crystal & symmetry & system & functional & result \\
\hline
FeMnTa2 (110) & P4/mmm, no. 123 & 8.6 Å thick layer & MGGAC & work function Φ 4.80 eV \\
Co2Sc5Te & Fmmm, no. 69 & - & r²SCAN+SOC & electronic density of states near the Fermi level (within about 0.4 eV) 0.875 states/eV per atom \\